r2SCAN+D3(BJ) predicts that Na₃Cd₂Cl₇ [I4/mmm] has a calculated smallest direct gap of 3.329 eV.
PET-MAD-S 1.6 (machine-learned potential) gives SrBaNI [P3̄m1] a V/N of 29.2 Å³/atom.